Computed values

Compound  System  Theory  Remark  Result
Hf(NH)Cl2* + H* → Hf(NH)Cl* + HCl* step on the (100) surface of HfN with mixed Hf/N termination  -  harmonic transition-state theory on rev-vdW-DF2  this method missed its lab check on barriers; the path's real top is probably higher; a lower minimum lies just before the saddle; only an estimate, as no saddle converged; a reactant or product has no intact minimum  log10 of the forward reaction rate per site in s⁻¹ at unit coverages and 200 °C -16.8; log10 of the forward reaction rate per site in s⁻¹ at unit coverages and 300 °C -11.5; log10 of the forward reaction rate per site in s⁻¹ at unit coverages and 400 °C -7.7
Co(acac)* → Co* + acac* on the Co/Si-terminated CoSi2(110) surface  acac: acetylacetonate  harmonic transition-state theory on RPBE//rev-vdW-DF2  the barrier may be too low, as DFT didn't follow the whole path  decadic logarithm of the forward rate coefficient in s⁻¹ at 200 °C 5.7; decadic logarithm of the forward rate coefficient in s⁻¹ at 300 °C 6.8; decadic logarithm of the forward rate coefficient in s⁻¹ at 400 °C 7.7; 300 °C reverse rate constant per site at unit coverages, log10(k/s⁻¹) 0.4
reaction Ni(tmeda)Cl2* + Al(N(CH3)2)2* → Ni(tmeda)Cl* + Al(N(CH3)2)2Cl* on Al-terminated Ni2Al3(10-11)  tmeda: tetramethylethylenediamine  harmonic transition-state theory on RPBE//rev-vdW-DF2  -  log10 of the forward reaction rate per site in s⁻¹ at unit coverages and 200 °C 11.7; log10 of the forward reaction rate per site in s⁻¹ at unit coverages and 300 °C 12.1; log10 of the forward reaction rate per site in s⁻¹ at unit coverages and 400 °C 12.4; 300 °C reverse rate constant per site at unit coverages, log10(k/s⁻¹) 2.6
*Rh(CH2CHCH2) + *O → *Rh(CH2CHCH) + *OH on Rh(100)  -  harmonic transition-state theory on rev-vdW-DF2  this method missed its lab check on barriers  log10 of the forward reaction rate per site in s⁻¹ at unit coverages and 200 °C 3.9; log10 of the forward reaction rate per site in s⁻¹ at unit coverages and 300 °C 5.3; log10 of the forward reaction rate per site in s⁻¹ at unit coverages and 400 °C 6.4; 300 °C reverse rate constant per site at unit coverages, log10(k/s⁻¹) 4.7
reaction Mo(Cp)* → Mo(cyclo[CCHCHCHCH])* + H* on Si-terminated Mo5Si3(110)  -  harmonic transition-state theory on RPBE//rev-vdW-DF2  -  decadic logarithm of the forward rate coefficient in s⁻¹ at 200 °C -4.1; decadic logarithm of the forward rate coefficient in s⁻¹ at 300 °C -1.2; decadic logarithm of the forward rate coefficient in s⁻¹ at 400 °C 0.8; 300 °C reverse rate constant per site at unit coverages, log10(k/s⁻¹) 6.5
surface reaction SiI3N(CH3)2* → N(CH3)2* + SiI3* on the Si termination of HfSi(210) indexed with b < c < a  -  harmonic transition-state theory on optB88-vdW//rev-vdW-DF2  the same calculation in rev-vdW-DF2 missed its lab check on barriers; an adsorbate has partly split; it probably has a faster way to split; only an estimate, as no saddle converged  decadic logarithm of the forward rate coefficient in s⁻¹ at 200 °C 10.5; decadic logarithm of the forward rate coefficient in s⁻¹ at 300 °C 10.8; decadic logarithm of the forward rate coefficient in s⁻¹ at 400 °C 10.9; 300 °C reverse rate constant per site at unit coverages, log10(k/s⁻¹) 4.2
reaction MoH2(cyclo[CCHCHCHCH])(Cp)* → MoH2(Cp)* + cyclo[CCHCHCHCH]* on Mo(110)  -  harmonic transition-state theory on RPBE//rev-vdW-DF2  an adsorbate's ring lies on the surface, and has nearly left its metal  decadic logarithm of the forward rate coefficient in s⁻¹ at 200 °C 4.7; decadic logarithm of the forward rate coefficient in s⁻¹ at 300 °C 6.1; decadic logarithm of the forward rate coefficient in s⁻¹ at 400 °C 7.1
dissociation of adsorbed AlBr3 into AlBr2* and Br* on Al-terminated ZrAl3(110) (D0₂₃ structure)  -  harmonic transition-state theory on RPBE//rev-vdW-DF2  -  decadic logarithm of the forward rate coefficient in s⁻¹ at 200 °C 12.4; decadic logarithm of the forward rate coefficient in s⁻¹ at 300 °C 12.4; decadic logarithm of the forward rate coefficient in s⁻¹ at 400 °C 12.4; 300 °C reverse rate constant per site at unit coverages, log10(k/s⁻¹) 10.2; log10 of the fraction of gas-phase collisions with the surface that lead to reaction at 300 °C 0.0
dissociation of adsorbed IrF into adsorbed Ir and F on Ir(100)  -  harmonic transition-state theory on rev-vdW-DF2  this method missed its lab check on barriers  decadic logarithm of the forward rate coefficient in s⁻¹ at 200 °C -2.4; decadic logarithm of the forward rate coefficient in s⁻¹ at 300 °C 0.2; decadic logarithm of the forward rate coefficient in s⁻¹ at 400 °C 2.1; 300 °C reverse rate constant per site at unit coverages, log10(k/s⁻¹) 9.5
reaction Al(CH3CH(CH2)CH3)Cl2* → Al(CH3CH(CH2)CH3)Cl* + Cl* on Al/Cu-terminated η2-CuAl(001) (axes b < c < a)  -  harmonic transition-state theory on optB88-vdW//rev-vdW-DF2  the same calculation in rev-vdW-DF2 missed its lab check on barriers  decadic logarithm of the forward rate coefficient in s⁻¹ at 200 °C 7.0; decadic logarithm of the forward rate coefficient in s⁻¹ at 300 °C 8.0; decadic logarithm of the forward rate coefficient in s⁻¹ at 400 °C 8.8; 300 °C reverse rate constant per site at unit coverages, log10(k/s⁻¹) 9.2; log10 of the fraction of gas-phase collisions with the surface that lead to reaction at 300 °C 0.0
N2H4* + Cl* → NH2NH* + HCl* over Ru(0001) at an Cl precoverage of 5.9 per nm²  surface cell area 1.02 nm²  harmonic transition-state theory on RPBE//rev-vdW-DF2  -  log10 of the forward reaction rate per site in s⁻¹ at unit coverages and 200 °C -3.8; log10 of the forward reaction rate per site in s⁻¹ at unit coverages and 300 °C -0.8; log10 of the forward reaction rate per site in s⁻¹ at unit coverages and 400 °C 1.3; 300 °C reverse rate constant per site at unit coverages, log10(k/s⁻¹) 6.7
the reaction Mo((CH3)3CN)2(N(CH3)2)2* → Mo((CH3)3CN)2(CH3NCH2)(N(CH3)2)* + H* on Si-terminated tetragonal MoSi2(112) precovered with 4.8 CH3 per nm²  1.65 nm² cell  harmonic transition-state theory on rev-vdW-DF2  this method missed its lab check on clean surfaces' barriers; the barrier may be too high, as the path starts above the reactants' lowest state; the surface itself rearranges; the layer rearranges into a higher form than its reference, and a lower one may exist; may be too fast, as any rise to the separated fragments isn't counted  decadic logarithm of the forward rate coefficient in s⁻¹ at 200 °C -7.2; decadic logarithm of the forward rate coefficient in s⁻¹ at 300 °C -3.9; decadic logarithm of the forward rate coefficient in s⁻¹ at 400 °C -1.6; base-10 logarithm of the reaction probability per incident gas molecule at 300 °C, if not blocked by the layer -18.1
dissociation of adsorbed AlH2(CH3) into adsorbed AlH2 and CH3 on the Al-terminated NiAl(100) surface  -  harmonic transition-state theory on r²SCAN+rVV10//rev-vdW-DF2  the same calculation in rev-vdW-DF2 missed its lab check on barriers; no saddle was found on the path  decadic logarithm of the forward rate coefficient in s⁻¹ at 200 °C 5.8; decadic logarithm of the forward rate coefficient in s⁻¹ at 300 °C 7.0; decadic logarithm of the forward rate coefficient in s⁻¹ at 400 °C 7.9; 300 °C reverse rate constant per site at unit coverages, log10(k/s⁻¹) 6.5; log10 of the fraction of gas-phase collisions with the surface that lead to reaction at 300 °C 0.0
surface reaction NiCl2(ads) → NiCl(ads) + Cl(ads) on Ni/Si-terminated NiSi(111) initially covered with N(CH3)2 at 3.5 per nm²  surface cell area 1.16 nm²  harmonic transition-state theory on RPBE//rev-vdW-DF2  the layer rearranges into a higher form than its reference, and a lower one may exist; it may split as it lands  decadic logarithm of the forward rate coefficient in s⁻¹ at 200 °C 8.7; decadic logarithm of the forward rate coefficient in s⁻¹ at 300 °C 9.4; decadic logarithm of the forward rate coefficient in s⁻¹ at 400 °C 9.8
reaction TiI4* → TiI3* + I* on Al-terminated γ-TiAl(110) precovered with 8.8 H per nm²  surface cell area 1.37 nm²  harmonic transition-state theory on rev-vdW-DF2  this method missed its lab check on clean surfaces' barriers; may be too fast, as any rise to the separated fragments isn't counted; DFT didn't follow the whole path  decadic logarithm of the forward rate coefficient in s⁻¹ at 200 °C 10.0; decadic logarithm of the forward rate coefficient in s⁻¹ at 300 °C 10.4; decadic logarithm of the forward rate coefficient in s⁻¹ at 400 °C 10.7; base-10 logarithm of the reaction probability per incident gas molecule at 300 °C, if not blocked by the layer 0.0
the reaction SiCl4* → SiCl3* + Cl* on Si-terminated C54-TiSi2(111) precovered with 3.7 N(CH3)2 per nm²  1.36 nm² cell  harmonic transition-state theory on optB88-vdW//rev-vdW-DF2  the same calculation in rev-vdW-DF2 missed its lab check on clean surfaces' barriers; the barrier may be too high, as the path starts above the reactants' lowest state; may be too fast, as any rise to the separated fragments isn't counted  decadic logarithm of the forward rate coefficient in s⁻¹ at 200 °C 1.2; decadic logarithm of the forward rate coefficient in s⁻¹ at 300 °C 3.3; decadic logarithm of the forward rate coefficient in s⁻¹ at 400 °C 4.7; base-10 logarithm of the reaction probability per incident gas molecule at 300 °C, if not blocked by the layer -8.5